Q: What does SCAN give for ScZrN2 [No. 123]?
A: The calculated band gap E_g is 0.00 eV.

Q: What does PET-OMat-S (machine-learned potential) give for TiFe6Ge4Si2 [No. 191] (uniaxial strain ∥ [1-100]: +3%, transverse dimensions constant)?
A: The total energy per atom referenced to zero strain is 8.038 meV atom⁻¹ and the σ (uniaxial, tension positive) is 6.559 GPa.